formula	symmetry	theory	cell volume per atom [A^3/atom]
Mg3SiO	Imma	vdW-DF2	15.5
Y8C4Bi	C2/m	PET-OMat-S (machine-learned potential)	22.2
Ni2PdSn4	P1	MACE-MPA-0 (machine-learned potential)	19.3
Zr5TiN	Cm	PET-OMat-S (machine-learned potential)	19.8
ZrCuGa	F-43m	r2SCAN	17.6
Fe5Si	P-3m1	MACE-MPA-0 (machine-learned potential)	11.4
Sn2Si7C	R3m	PBEsol	20.4
orthorhombic ZnSnN2	Pna2_1	PET-OMat-S+D3(BJ) (machine-learned potential)	13.6
Ba3CaMg	Cmcm	r2SCAN+SOC	51.7
SrCa3Au2Zn6	Pm	r2SCAN	21.6
MgIn2Po4	I-42m	PBEsol	37.0
ScTa3Nb5	Imm2	PET-OMAD-S (machine-learned potential)	18.0